DFT results

Crystal; Space group; Method; Remark; Enthalpy of formation [eV/atom]
CaCdGe; P4/nmm, No. 129; optPBE-vdW; -; -0.47
Sc4CS2; Cmmm, No. 65; optB88-vdW; -; -1.53
Cd2Sn2BiAs3; C2, No. 5; PET-OMat-S+D3(BJ) (machine-learned potential); -; 0.01
MnReRh4Al6; I4/mmm; revTPSS; doubtful: it includes the strain energy of another functional's geometry; -0.79
H2AlCoO4; Cm, No. 8; r2SCAN+rVV10; -; -1.90
BaCuAl6; P4/mmm, No. 123; rSCAN; -; -0.24
MgHfO3; R-3; WC; -; -3.30
Sc2TiSiC; P4/mmm, No. 123; DFT (PBEsol); -; -0.69
K2SiP2; Ibam; r2SCAN+D3(BJ); -; -0.63
Ir2ZnGe; Fm-3m, No. 225; rev-vdW-DF2; -; -0.17
Pb6S2SeTe3; C2/m, No. 12; DFT (r2SCAN); -; -0.58
Co2PdAl3; P-3m1, No. 164; DFT (r2SCAN); -; -0.65
CuAuSb4; Fdd2; SevenNet-0 (machine-learned potential); doubtful: it relaxed to a cell whose proportions differ from the given one's by over 8%; -0.01
Na2PtS2; Cmc21, No. 36; PET-OMat-S (machine-learned potential); -; -0.88
In2Ga2AlAs3P2; Cm, No. 8; DFT (PBEsol); -; -0.30
Li4Sr3Sn2N6; C2/m; hybrid DFT (HSE06); -; -0.41
Ba5PbSr2Ta4O18; P-6, No. 174; SevenNet-0 (machine-learned potential); -; -2.91
AlB6N4P3; R3m; DFT (PBEsol); -; -0.51
AgNaSn2Br6; R3, No. 146; DFT (PBEsol); -; -0.94
Cs2TlGaSe6; Cm, No. 8; DFT (PBEsol); -; -0.48
LiMgAs; F-43m, No. 216; MS2; -; -0.79
SnHfS2Se2; C2, No. 5; PET-OMAD-S (machine-learned potential); -; -0.70
SrIn2P2; P63/mmc; DFT (r2SCAN); -; -0.79
MgCd5Ir4Ag2; I4/mmm, No. 139; SevenNet-0 (machine-learned potential); doubtful: it relaxed to a cell whose proportions differ from the given one's by over 8%; 0.08